orthorhombic B3InN2P2 in Pmm2, #25, (010)-plane biaxial strain: -3% | AK13 | reflectance at 589 nm: 28.52 % | n at 589 nm: 2.858 | extinction coefficient κ (λ = 589 nm): 1.052 | n at 193 nm: 2.235 | extinction coefficient κ (λ = 193 nm): 0.787
orthorhombic ordered Cu3Si0.5Ge0.5 in Pmm2, #25, -2% axial strain in the [100] direction | PBEsol | reflectance at 589 nm: 52.40 % | n at 589 nm: 3.037 | extinction coefficient κ (λ = 589 nm): 3.037 | n at 193 nm: 1.399 | extinction coefficient κ (λ = 193 nm): 2.081
orthorhombic Bi2O6Te in Cmce, #64, P = 9 GPa | r²SCAN | reflectance at 589 nm: 17.12 % | n at 589 nm: 2.411 | extinction coefficient κ (λ = 589 nm): 0.000 | n at 193 nm: 2.594 | extinction coefficient κ (λ = 193 nm): 1.425
tetragonal Co2CrNPd in P4/mmm, #123, +0.8% axial strain in the [001] direction | PBEsol | reflectance at 589 nm: 60.60 % | n at 589 nm: 3.003 | extinction coefficient κ (λ = 589 nm): 3.803 | n at 193 nm: 1.385 | extinction coefficient κ (λ = 193 nm): 2.173